compound & symmetry & system & theory & volume [Å³ per atom] \\
\hline
Hg₈SeTe₇ & R3m & - & MACE-MPA-0 (machine-learned potential) & 36.3 \\
Mo₃Au₂ & I4/mmm & - & HISS+SOC & 16.2 \\
SbNO & Cc & - & MACE-MPA-0 (machine-learned potential) & 23.0 \\
TiMo₃N₄ & P2/m & (001) in-plane biaxial strain of +1.5% & r2SCAN & 10.1 \\